Calculated properties

CaCO3 in Ama2 / r²SCAN+SOC / valence spin splitting 0.00 meV / conduction spin splitting 0.00 meV
monoclinic SrGe2F6 in C2/c, No. 15 / r²SCAN+SOC / valence spin splitting 0.00 meV / valence spin splitting coefficient α 0.00 eV Å / conduction spin splitting 0.00 meV / conduction spin splitting coefficient α 0.00 eV Å
monoclinic thallium lead indium chloride (TlPb2InCl8) in P2/m, No. 10 / r²SCAN+SOC / valence spin splitting 0.00 meV / valence spin splitting coefficient α 0.00 eV Å / conduction spin splitting 0.00 meV / conduction spin splitting coefficient α 0.00 eV Å
tetragonal ordered SnTe0.2Se0.8 in I4, No. 79 / r²SCAN+SOC / valence spin splitting 130 meV / conduction spin splitting 200 meV
C38H22Br2N2O6Zn in P-1 / r²SCAN+SOC / valence spin splitting 0.00 meV / valence spin splitting coefficient α 0.00 eV Å / conduction spin splitting 0.00 meV / conduction spin splitting coefficient α 0.00 eV Å
trigonal rubidium thallium tungsten oxide (RbTlW2O8) in P-3m1, No. 164 / r²SCAN+SOC / valence spin splitting 0.00 meV / valence spin splitting coefficient α 0.00 eV Å / conduction spin splitting 0.00 meV / conduction spin splitting coefficient α 0.00 eV Å
triclinic C14H34N12O12S4 in P-1, No. 2 / r²SCAN+SOC / valence spin splitting 0.00 meV / valence spin splitting coefficient α 0.00 eV Å / conduction spin splitting 0.00 meV / conduction spin splitting coefficient α 0.00 eV Å
Ca3Ag2Si4O14 in C2/c / r²SCAN+SOC / valence spin splitting 0.00 meV / valence spin splitting coefficient α 0.00 eV Å / conduction spin splitting 0.00 meV / conduction spin splitting coefficient α 0.00 eV Å
monoclinic francium hydride (FrH2) in C2/m, No. 12 / r²SCAN+SOC / valence spin splitting 0.00 meV / valence spin splitting coefficient α 0.00 eV Å / conduction spin splitting 0.00 meV / conduction spin splitting coefficient α 0.00 eV Å
tetragonal Na2LiOCl in P4/mmm, No. 123 / r²SCAN+SOC / valence spin splitting 0.00 meV / valence spin splitting coefficient α 0.00 eV Å / conduction spin splitting 0.00 meV / conduction spin splitting coefficient α 0.00 eV Å
tetragonal Cs2AgAuBr2Cl4 in I4/mmm, No. 139 / r²SCAN+SOC / valence spin splitting 0.00 meV / valence spin splitting coefficient α 0.00 eV Å / conduction spin splitting 0.00 meV / conduction spin splitting coefficient α 0.00 eV Å
orthorhombic strontium nickel hydride (Sr2NiH4) in Pmmn, No. 59 / r²SCAN+SOC / valence spin splitting 0.00 meV / valence spin splitting coefficient α 0.00 eV Å / conduction spin splitting 0.00 meV / conduction spin splitting coefficient α 0.00 eV Å
rhombohedral TlSr2IO6 in R3, No. 146 / r²SCAN+SOC / valence spin splitting 5 meV / conduction spin splitting 31 meV / conduction spin splitting coefficient α 0.29 eV Å
trigonal calcium titanium tungsten oxide (CaTiWO6) in P-31c, No. 163 / r²SCAN+SOC / valence spin splitting 0.00 meV / valence spin splitting coefficient α 0.00 eV Å / conduction spin splitting 0.00 meV / conduction spin splitting coefficient α 0.00 eV Å
orthorhombic lithium thallium lead oxide (LiTlPbO4) in Imma, No. 74 / r²SCAN+SOC / valence spin splitting 0.00 meV / valence spin splitting coefficient α 0.00 eV Å / conduction spin splitting 0.00 meV / conduction spin splitting coefficient α 0.00 eV Å
monoclinic strontium lanthanum manganese nitride (SrLaMnN4) in P21/m, No. 11 / r²SCAN+SOC / valence spin splitting 0.00 meV / valence spin splitting coefficient α 0.00 eV Å / conduction spin splitting 0.00 meV / conduction spin splitting coefficient α 0.00 eV Å